DFT results

formula & symmetry & system & theory & remark & result \\
\hline
clean Si(100)-p(2×2) with buckled dimers & - & reaction GeH4 → GeH3* + H*, 1.18 nm² of surface per supercell & rev-vdW-DF2//r²SCAN+rVV10 & r2SCAN+rVV10 missed its lab check on barriers; a lower path may exist & activation barrier (from the adsorbed state) 0.37 eV; transition-state energy (relative to the separated reactants) -0.06 eV \\
CHCO* → CHC* + O* on Rh(111) & - & - & harmonic transition-state theory on RPBE//rev-vdW-DF2 & - & log10 of the forward rate constant in s⁻¹ (200 °C) -10.0; log10 of the forward rate constant in s⁻¹ (300 °C) -6.1; log10 of the forward rate constant in s⁻¹ (400 °C) -3.3; log10 of the backward rate constant in s⁻¹ (300 °C, per site at unit coverages) -0.9 \\
180° ferroelectric domain wall lying in the (21-30) plane of wurtzite GaN & - & at -1% biaxial strain transverse to the polar axis, IDB* domain wall, kink-to-kink distance 2½ cells, step carried by the kinks already present & PBEsol & not checked against measurements & wall energy 386.2 mJ/m²; barrier for the whole wall to move one step 217.7 mJ/m²; change in polarization across the wall 275.6 μC/cm² \\
a-In–Ga–Zn–O with cation ratio In:Ga:Zn = 1:3:6 & - & O atom (neighbours Ga at 1.86 Å (which has 4 O), Zn at 1.95 Å (4 O), In at 2.15 Å (5 O)), defect-free quenched configuration #1, spectral broadening 1 eV, measured ZnO peak used as the energy calibration standard & LAK with a full core hole on r²SCAN geometries & such values missed their lab check; a learned potential made the glass & onset of the O K-edge absorption (where the cross-section reaches 0.25 Mb) 531.52 eV; centroid of the O K-edge absorption (over 528 to 548 eV) 538.54 eV; peak energy of the O K-edge absorption (1st of 4 peaks) 533.4 eV; peak energy of the O K-edge absorption (2nd of 4 peaks) 535.3 eV; peak energy of the O K-edge absorption (3rd of 4 peaks) 537.0 eV; peak energy of the O K-edge absorption (4th of 4 peaks) 543.7 eV \\
gas-phase reaction SnMe3(OEt) → SnMe3(OH) + C2H4 & - & - & transition-state theory on ωB97M-V//PBE0-D3(BJ) & not checked against measurements & log10 of the high-pressure rate constant in s⁻¹ (200 °C) -14.8; log10 of the high-pressure rate constant in s⁻¹ (300 °C) -9.7; log10 of the high-pressure rate constant in s⁻¹ (400 °C) -6.2 \\
amorphous HfO₂ surface bearing 6.7 OH groups per nm² & - & reaction ZrCl4 → ZrCl3* + Cl*, A = 1.19 nm², P = 10 Pa & transition-state theory on optB88-vdW//r²SCAN+rVV10 & r2SCAN+rVV10 missed its lab check on sticking probabilities; includes a surface proton's move; one patch of a glass that a learned potential made & log10 of the rate constant of the reaction from the adsorbed state in s⁻¹ (250 °C) 5.2 \\
α-cristobalite SiO₂(101) slab bearing 4.9 single silanols (≡Si-OH) per square nanometer of surface & - & band of the O-H stretch of OH bonded to Si (3 modes per cell) at the reacting site before the step O-H* + Si(nPr)(OMe)3 → O-Si(nPr)(OMe)2* + MeOH, computational cell 1.6 nm² in area & r²SCAN+rVV10 & such values missed their lab check in r2SCAN+rVV10 & harmonic wavenumber (intensity-weighted mean) 3773 cm-1; anharmonic wavenumber (Morse estimate) 3582 cm-1; harmonic wavenumber with D in place of H 2747 cm-1 \\
cadmoselite (cadmium selenide) & - & B-for-Cd substitution & r²SCAN+rVV10 & - & Bader charge of the B atom (defect charge +1) 0.79 e \\
LaF3(0001) & - & reaction La* + 3 F* + DME(g) → La vacancy + LaF3(DME)(g) (DME = 1,2-dimethoxyethane) at a top La atom (originally bonded to 9 F), 1.33 nm² cell & HSE06-D3(BJ)//r²SCAN+rVV10 & not checked against measurements & overall reaction energy per atom removed 4.45 eV \\
monoclinic P21/c HfO₂ with 3.12% anion-site N doping and 1.56% of O sites vacant for charge compensation & - & lattice-matched to the (001) plane of the polar phase at +2% biaxial strain, in its own lowest-energy orientation, Hf₃₂O₆₁N₂ supercell & PBEsol & not checked against measurements & shortest edge of the pseudocubic cell 5.120 Å; middle edge of the pseudocubic cell 5.121 Å; longest edge of the pseudocubic cell 5.329 Å \\
zinc-blende ZnS & F-43m, #216 & Sn-for-Zn substitution, spin state with total moment 0 μB for defect charge +2 and 1 μB for defect charge +1 & DD-r²SCAN & from an extrapolated curve; such barriers missed their lab check, and real ones can be far lower & classical capture barrier from the configuration-coordinate curves (electron capture at charge +2) 0.67 eV \\
Ru & P63/mmc & free-standing 3.05 nm thick (10-10) film, 26 atomic layers, both faces Ru-terminated and cut 0.78 Å above the next layer, 300 K, current along [1-210] & PBEsol on rescaled r²SCAN geometries & not checked against measurements; functionals differ widely on its moments & ballistic conductance per width 49.0 G₀/nm; ballistic conductance per cross-sectional area 1.25 ×10¹⁵ S/m²; ratio to the bulk's ballistic conductance per area 0.851; ratio to the bulk's conductivity (at the same constant relaxation time) 0.691; share of the ballistic conductance in the majority spin channel 50 % \\
the gas-phase dissociative ionization e⁻ + AuCl → Au⁺ + Cl + 2 e⁻ & - & - & r²SCAN-D4//ωB97X-D3(BJ) & not checked against measurements & thermochemical threshold energy at 0 K 12.65 eV \\
initially bare wurtzite ZnO(10-10) with 0.7 O/nm² each replaced by 2 F & - & periodic surface cell, 1.34 nm² in area & r²SCAN+rVV10 & from a provisional projection & mean F-Zn ICOHP (added F bonded to 3 Zn) -1.18 eV; mean F-Zn bond order ICOBI (added F bonded to 3 Zn) 0.12 \\
fcc copper & - & Mg-vacancy complex, in the lowest-energy configuration along its migration path & PBEsol & this method missed its lab check & lowest principal value of the elastic dipole (positive if it expands the crystal) -0.7 eV; middle principal value of the elastic dipole (positive if it expands the crystal) 2.1 eV; highest principal value of the elastic dipole (positive if it expands the crystal) 3.3 eV \\
polar orthorhombic (Pca21) Hf0.5Zr0.5O2 with Gd on 6.25% of the cation sites and compensating vacancies on 1.56% of the O sites & - & (001) film at -1% biaxial strain, one quasi-random Hf15Zr15Gd2O63 cell, single domain, axis 1 the long one and 3 along the polarization as counted from fluorite & PBEsol & not checked against measurements & elastic constant C44 82 GPa; elastic constant C55 81 GPa; elastic constant C66 119 GPa \\
HfAl & Cmcm, #63 & Cl interstitial & RPBE + defect scattering theory & not checked against measurements & residual resistivity in the dilute limit (averaged over directions) 28.8 μΩ cm per at.% \\
a-InGaZnO₄ (low density, 5.24 g/cc) & - & O atom (bonded to 2 Ga and 1 Zn; 2.63 Å from the defect) at an O vacancy holding one H (charge -1; as H on metal; the missing O was bonded to 2 Ga and 1 Zn; nearest metals Ga at 1.8 Å, Ga at 1.9 Å, Zn at 2.4 Å, Zn at 3.1 Å and Zn at 3.3 Å) & LAK on r²SCAN geometries & such values missed their lab check; a learned potential made the glass; metals trap two of the electrons, and in HSE06 such forms are almost never as stable as charge +1 & quadrupole coupling C_Q of ¹⁷O 5.05 MHz \\
the gas-phase dissociative ionization e⁻ + RuClBr → RuBr + Cl⁺ + 2 e⁻ & - & - & CCSD(T)//ωB97X-D3(BJ) & not checked against measurements & thermochemical threshold energy at 0 K 16.86 eV \\
hexagonal Al₀.₇₅Sc₀.₂₅N (layered, basal planes fixed flat) with 18.8% Be cation-site occupancy and a compensating N-site vacancy fraction of 6.25% & - & stress-free, Al₂₇Sc₁₂Be₉N₄₅ SQS supercell, one configuration & r²SCAN+rVV10 & - & effective coordination number of Al 4.3; mean bond length of Al 1.940 Å; effective coordination number of Be 2.8; mean bond length of Be 1.742 Å; effective coordination number of Sc 4.6; mean bond length of Sc 2.099 Å \\
gaseous CoBr3 & - & name: cobalt tribromide & ωB97M-V//ωB97X-D3(BJ) & not a one-electron transition, so may not be a spectrum's first strong band & change in the anion's energy on relaxing from the neutral's geometry -0.32 eV \\
amorphous Ga-Zn oxide (Ga:Zn = 5:1) & - & Ga atom (bonded to 4 O; 3.32 Å from the defect) at an O vacancy holding one H (charge -1; as H on metal; the missing O was bonded to 3 Ga; nearest metals Ga at 1.5 Å, Ga at 1.7 Å, Ga at 1.9 Å, Ga at 3.3 Å and Ga at 3.5 Å) & r²SCAN & such values missed their lab check; a learned potential made the glass; metals trap two of the electrons, and in HSE06 such forms are almost never as stable as charge +1 & quadrupole coupling C_Q of ⁷¹Ga 23.8 MHz; field-gradient asymmetry η 0.36 \\
O vacancy in an Pt(111)/monoclinic HfO₂(010)/Pt(111) stack & - & in m-HfO₂, 4.1 Å from the outermost atomic plane of the electrode at interface 1, coordinated by 3 Hf, 9.4×10¹³ cm⁻² & r²SCAN & one site in one model; the defect moves or rebonds away from this site; includes another atom's leaving its site; not checked against measurements & formation energy at the electrode's Fermi level (against O2 molecules) 2.70 eV; scavenging energy to move this site's O into the electrode (negative if favourable) (between the electrode's inner atoms) 3.79 eV; energy to move this site's O to the nearer interface (negative if favourable) 0.17 eV \\
gaseous Ru(allyl) & - & name: (allyl)ruthenium & B2GP-PLYP-D3(BJ)//ωB97X-D3(BJ) & not checked against measurements; a ground state's spin is unsure; lacks the spin-orbit correction; not a one-electron transition, so may not be a spectrum's first strong band & anion vertical detachment energy 0.33 eV \\
vacancy-compensated Sr-doped Pca2₁ ZrO₂, Sr on 3.12% of cation sites and vacancies on 1.56% of O sites & - & in-plane cell vectors of the polar phase's (111) plane scaled by +2% biaxial strain, own orientation of lowest energy, one special quasi-random Zr₃₁SrO₆₃ cell & r²SCAN & not checked against measurements & shortest edge of the pseudocubic cell 5.118 Å; middle edge of the pseudocubic cell 5.152 Å; longest edge of the pseudocubic cell 5.343 Å \\
an O vacancy holding one H in amorphous In-Ga-Zn oxide (In:Ga:Zn = 3:1:1) & - & charge +1, with H bonded to Ga at 1.67 Å, In at 2.06 Å, and 2.52 Å from the nearest O & r²SCAN & a learned potential made the glass; this method's wavenumbers just missed their lab check & highest harmonic wavenumber of H 1498 cm-1; Bader charge of H -0.49 e \\
gas-phase abstraction Ru(chd)(CO)3 + H → Ru(cyclo[CH2CHCHCHCHCH])(CO)3 + H2 & - & chd: 1,3-cyclohexadiene & PBE0-D3(BJ)//ωB97X-D3(BJ) & the same calculation in ωB97M-V missed its lab check on transition metals' reaction enthalpies & reaction enthalpy at 298 K -62.4 kJ/mol \\
ferroelectric lithium niobate & - & Mo-for-Nb substitution & DD-RSH-CAM & a charge may not be stable & emission width at 300 K (hole capture at charge 0) 0.79 eV \\
a-In–Ga–Zn–O with cation ratio In:Ga:Zn = 4:1:1 & - & In atom (bonded to 6 O at 2.13 to 2.47 Å), quenched structure 1, no defects & r²SCAN & such values missed their lab check, which had only other elements; a learned potential made the glass; the sign means little, as η is near 1 & quadrupole coupling C_Q of ¹¹⁵In 169 MHz; field-gradient asymmetry η 0.95 \\
zinc-blende boron phosphide & - & O-for-P substitution, defect charge -1, O in a relaxed off-site position, scattering by free carriers excluded & HSE06 (partly with r²SCAN force constants) + T-matrix and Boltzmann transport & the same calculation in r2SCAN missed its lab check on dopants that give free carriers; from a small supercell, whose images affect the defect strongly & lattice thermal conductivity at 300 K (1e17 defects/cm³) 532 W/(m K); lattice thermal conductivity at 300 K (1e18 defects/cm³) 500 W/(m K); lattice thermal conductivity at 300 K (1e19 defects/cm³) 358 W/(m K); lattice thermal conductivity at 300 K (1e20 defects/cm³) 158 W/(m K); lattice thermal conductivity at 300 K (1e21 defects/cm³) 52.9 W/(m K) \\
Ru single atom on a free-standing 1H-WSe₂ monolayer with a single O-for-Se substitution in the top Se layer & - & - & r²SCAN+rVV10 & this method missed its lab check; a lower state that displaces an atom of the sheet isn't counted & binding energy (at its deepest site, against the free atom, positive if bound) 2.58 eV; energy relative to bulk Ru (at its deepest site) 4.09 eV; energy relative to an adatom on the pristine sheet (at its deepest site) -0.41 eV \\
splitting of chemisorbed CH₂C into adsorbed CHC and a hydrogen adatom on Si-terminated CoSi₂(111) & - & - & rev-vdW-DF2 & not checked against measurements & reaction energy (each species adsorbed separately) 0.11 eV \\